Computed values

formula	symmetry	case	functional	remark	result
cubic boron arsenide	-	pair made of B-site Be and a B-site vacancy, most stable geometry for each charge state	HSE06	the spin is unsure; not checked against measurements	(0/-1) charge transition level above the VBM at +1.5% hydrostatic volume change 0.440 eV; (0/-1) charge transition level above the VBM at -1% strain under uniaxial stress along [110], most favorable defect orientation 0.316 eV; (0/-1) charge transition level above the VBM at +1% strain under uniaxial stress along [110], most favorable defect orientation 0.382 eV
monoclinic ZrO2	P21/c	C on O's site next to Y on Zr's site, in its lowest form at each charge	HSE06	the supercell may bias an open shell's anisotropy; a charge isn't stable at this strain; not checked against measurements	(+3/+2) charge transition level above the VBM at +1.5% hydrostatic volume change 3.196 eV